## ZnBr3 in C2, no. 5, on the lattice of CdBr3
PET-OMat-S (machine-learned potential) results
remark: doubtful: it relaxed to a cell whose proportions differ from the given one's by over 8%
bulk modulus: 2 GPa

## Sr2IrPt3In4 in P-4m2, no. 115, on the lattice of Sr2IrPt3Al4
DFT-r2SCAN results
elastic constant C44: 26.89 GPa
Poisson's ratio (Hill average): 0.441
longitudinal speed of sound in a polycrystal: 4.336 km/s
transverse speed of sound in a polycrystal: 1.408 km/s
elastic Debye temperature: 177.6 K

## LuGa3C3 in Cc, no. 9
DFT-r2SCAN results
electron effective mass: 0.59 electron masses

## IrCo3 in C2/m, no. 12
SevenNet-0 (machine-learned potential) results
formation energy: 0.0 eV per atom

## BaPbGe2O6 in Fm-3m, no. 225
MACE-MPA-0 (machine-learned potential) results
shear modulus (Hill average): 90.48 GPa
Young's modulus (Hill average): 228.2 GPa
elastic constant C11: 225.9 GPa
elastic constant C12: 125.5 GPa
elastic constant C44: 134.1 GPa
Poisson's ratio (Hill average): 0.261

## Sb4TeSe3Cl4 in P3m1, no. 156, -1.6% biaxial strain in the (0001) plane
r²SCAN+D3(BJ) results
hole mass (harmonic mean over directions): 1.026 m_e
energy relative to the unstrained cell: 2.341 meV/atom
mean in-plane stress, positive in tension: -0.833 GPa

## MnAg2 in C2/m, no. 12, +1.5% biaxial strain in the (010) plane
DFT-PBEsol results
theoretical band gap: 0.0 eV

## Zr2NbSi2 in P4/mbm, no. 127, -2.4% uniaxial strain along [110]
PBEsol+DMFT results
largest lasting moment of a d shell in the paramagnet: 0.054 μB
largest instantaneous moment of a d shell: 1.743 μB
mass enhancement of the quasiparticles: 1.053